First-principles data

crystal & case & functional & remark & (0/-1) charge transition level above the VBM of amorphous ZrO$_{2}$ [eV] \\
\hline
interstitial-type O defect near the boundary of non-crystalline ZrO$_{2}$ on non-crystalline Al$_{2}$O$_{3}$ & 4.3 Å into the amorphous ZrO2 from interface 1, bonded to 1 O + 2 Zr at charge +2, bonded to 3 Zr at charge -2 & TASK & one site in one model; a metastable level in HSE06; the same calculation in HSE06 missed its lab check & 1.54 \\